formula; symmetry; case; functional; result
Sc2C; P-3m1; -; BLYP; near-Fermi-level density of states (DOS, window half-width ≈ 0.4 eV) 0.896 states/eV per atom
TaTi; P-6m2, hexagonal; 1/1 superlattice; HSE06; near-Fermi-level density of states (DOS, window half-width ≈ 0.4 eV) 1.019 states/eV per atom
Zr2PdPtCu2In2; P-4m2; 1 + 1 superlattice; LDA; near-Fermi-level density of states (DOS, window half-width ≈ 0.4 eV) 0.436 states/eV per atom
Ca2GeLaN; P4/mmm, tetragonal; -; PBEsol; "near-Fermi-level density of states (DOS, window half-width ≈ 0.4 eV) 0.092 states/eV per atom; Hill-averaged shear modulus GH 54.07 GPa; VRH Young's modulus 128.9 GPa; elastic constant C11 142.2 GPa; elastic constant C12 30.56 GPa; elastic constant C13 30.60 GPa"
MnP-type GePd; -; -; HISS; near-Fermi-level density of states (DOS, window half-width ≈ 0.4 eV) 0.201 states/eV per atom
Au3GaTe2Se2; Cm; 2 + 2 superlattice; HSE06; near-Fermi-level density of states (DOS, window half-width ≈ 0.4 eV) 0.448 states/eV per atom
Ag2RhRuW4; P4/mmm, tetragonal; 1/1 superlattice; SCAN; near-Fermi-level density of states (DOS, window half-width ≈ 0.4 eV) 0.700 states/eV per atom
Co3Pt; Pmmn, orthorhombic; -; PBEsol; "near-Fermi-level density of states (DOS, window half-width ≈ 0.4 eV) 0.892 states/eV per atom; spin polarization P close to the Fermi level -51.94 %; highest spin magnetic moment among all atomic sites 1.723 μ_B"